Simulation summary

When the (001) surface of MgCd4Te5 (I-4m2) (ending in half a plane of Cd over Te, Cd, Te, Cd, Te and Mg and, on the other side, ending in half a plane of Cd over Te, Cd, Te and Mg) is calculated with r2SCAN+rVV10, the γ_avg is 0.45 J/m^2 and the directionally averaged mean tensile surface stress f is 0.1 N/m.
When the (100) surface of Y4RhAl (F-43m) (ending in 4 Y over Y and, on the other side, ending in Y over 2 Y) is calculated with r²SCAN, the γ_avg is 1.30 J/m^2 and the directionally averaged mean tensile surface stress f is 1.6 N/m.